Calculated properties

monoclinic Ta$_{4}$Mo$_{2}$C$_{5}$ [C2, #5] was studied in r²SCAN, where its mean distance from Mo to its 5 nearest neighbours equals 2.199 Å and its mean distance from Ta to its 5 nearest neighbours equals 2.186 Å.